Calculated properties

- the reaction 3 Ir(Me-amd)(CO)2(g) + 5/3 Si3H8(g) → Ir3Si5(s) + 3 CH3CHNCH3(g) + 3 HCN(g) + 6 CO(g) + 49/6 H2(g), Me-amd: N,N'-dimethylacetamidinate: optB88-vdW//rev-vdW-DF2 (remark: this method missed its lab check, putting depositions too far uphill) electronic reaction energy 3.59 eV, reaction free energy with each gas at 1 bar (200 °C) -6.90 eV, reaction free energy with each gas at 1 bar (300 °C) -8.79 eV, reaction free energy with each gas at 1 bar (400 °C) -10.69 eV